ScSeO4 [Pc] by r2SCAN shifted to the HSE06 gap => onset of direct absorption at 1 per μm 5.02 eV, calculated onset above band gap 0.18 eV, onset of direct absorption at 10 per μm 5.22 eV, direct absorption at 589 nm 0.00 per μm, efficiency of an ideal solar cell 0.5 μm thick by direct absorption 0.0 %
LiNp5S8 [#1] by DFT-r2SCAN => electron mass (at 16° from b) 2.3 m_e, electron mass (at 16° from [10−1]) 4.2 m_e, electron mass (at 23° from the normal to the bc plane) 6.0 m_e
AuSn3As [#12] by r2SCAN+rVV10 => nearest neighbours (Sn–As) 2.69 Å, nearest neighbours (Au–Sn) 2.71 Å
CoTiS2 [#62] by DFT-r2SCAN => field gradient Vzz (Co) -5.75 ×10²¹ V/m², field gradient's asymmetry (Co) 0.20, quadrupole coupling size (Co) 58.4 MHz, highest NQR line (Co) 12.5 MHz, field gradient Vzz (Ti) 4.58 ×10²¹ V/m², field gradient's asymmetry (Ti) 0.44